Compound	Symmetry	Functional	Remark	Formation energy [eV per atom]
Nb$_{5}$Se$_{2}$	I4/mmm, tetragonal	MS-B86bl	doubtful: it includes the strain energy of another functional's geometry	-0.42
ordered Y$_{2}$Si$_{1.5}$Ge$_{1.5}$	Cm, monoclinic	vdW-DF-cx	doubtful: it includes the strain energy of another functional's geometry	-0.81
Sr$_{3}$TaN$_{3}$	Cmcm, orthorhombic	LAK	doubtful: it includes the strain energy of another functional's geometry	-1.10
Cs$_{2}$LiAlH$_{6}$	Fm$\bar{3}$m, cubic	r2SCAN	-	-0.30
Fr$_{2}$RbSb	P6$_{3}$/mmc, hexagonal	r2SCAN	-	-0.49
AlGa$_{3}$P$_{4}$S$_{12}$Se$_{4}$	P1, triclinic	PBEsol	-	-0.42
Cd2Mg3ZnO6	Cm	MACE-MPA-0 (machine-learned potential)	-	-2.01
Mg$_{5}$La$_{2}$Y	I4/mmm, tetragonal	HSE06	doubtful: it includes the strain energy of another functional's geometry	-0.12
Mg$_{2}$Cd$_{4}$S$_{4}$TeSe	Cm, monoclinic	HSE06	-	-0.92
Ti$_{6}$In$_{2}$O	P$\bar{3}$m1, trigonal	HSE06	doubtful: it includes the strain energy of another functional's geometry	-0.78
MoSiC$_{2}$	R3m, rhombohedral	PBEsol	-	0.30
BaSrCa$_{6}$Se$_{8}$	Imm2, orthorhombic	PBEsol+D3(BJ)	doubtful: it includes the strain energy of another functional's geometry	-2.03
Cs$_{4}$Pb$_{2}$Cl$_{4}$I$_{3}$Br	Amm2, orthorhombic	r2SCAN	-	-1.76
In$_{2}$Ga$_{2}$As$_{3}$Sb	Cm, monoclinic	r2SCAN	-	-0.30
Zr2TiV3N8	Cm	PBEsol	-	-1.35
In$_{2}$HfCl$_{2}$Br$_{4}$	C2/m, monoclinic	PBEsol	-	-1.29
LiTl$_{2}$TiCl$_{6}$	P$\bar{3}$m1, trigonal	LDA	doubtful: it includes the strain energy of another functional's geometry	-1.51
Sc$_{6}$FeCoAg$_{4}$	Amm2, orthorhombic	r2SCAN	-	-0.19
ScCuOS	R$\bar{3}$m, rhombohedral	r²SCAN+rVV10	-	-2.19
CdSiSb2	I-42d	mBEEF	-	0.03
L12 VPd$_{3}$	-	r2SCAN	-	-0.26
Mg3Rh3In	R-3m	MACE-MPA-0 (machine-learned potential)	-	-0.50
HfZrTi$_{2}$Ni$_{4}$Si$_{4}$	Cm, monoclinic	r2SCAN	-	-0.32
ScPdAg	I4mm, tetragonal	PET-OMat-S (machine-learned potential)	-	-0.60